Computed values

Calculations on an O atom (bonded to 2 In, 1 Ga and 1 Zn; 3.70 Å from the defect) at an O vacancy (charge +2; the missing O was bonded to 2 In and 1 Ga; nearest metals In at 2.3 Å, Ga at 2.9 Å, In at 3.0 Å, Ga at 3.7 Å and Ga at 3.8 Å) in amorphous InGaZnO4 (a-InGaZnO4) with r2SCAN (remark: not checked against measurements; a learned potential made the glass; without the cell's charged background, about 0.2 eV higher per unit of positive charge; with the core hole its sign may differ) yield an initial-state O 1s binding-energy shift (relative to its element's mean in the defect-free film) of 0.49 eV and an initial-state O 1s binding-energy shift (relative to the same atom without the defect) of 0.11 eV.
Calculations on the band of the bend of OH bonded to Hf and Si (mixed with the Si-O stretch of O bonded to Hf and Si; 2 modes per cell) at the reacting site after the step O-HfCl3* + NH3 → O-HfCl2(NH2)* + HCl (earlier: HfCl4 binds at O-H and loses Cl as HCl) on α-cristobalite SiO2(101) with a single-silanol density of 4.9 nm⁻² (1.6 nm² cell) with r2SCAN+rVV10 (remark: not checked against measurements; the product may have lower forms) yield an infrared intensity (per cell, field normal to the surface) of 480 km/mol.